First-principles data

When GaFeMnMo (F4̄3m) is calculated with vdW-DF-cx, the density of states within about 0.4 eV of the Fermi energy is 0.599 states/eV per atom.
We ran HSE06 on RhNiTa₂ (P2/m) (m/n superlattice, m = 2, n = 2) and found that its calculated energy band gap is 0.00 eV.
When AgLiP₂ (Cc) is calculated with r2SCAN (remark: doubtful: the gap is so narrow that the bands may be inverted), the direction-averaged hole mass mh (harmonic mean) is 0.409 mₑ.
We ran PBEsol on Cr10SnGe (Cmmm) (1 + 1 superlattice) and found that its average volume per atom is 12.0 A^3/atom.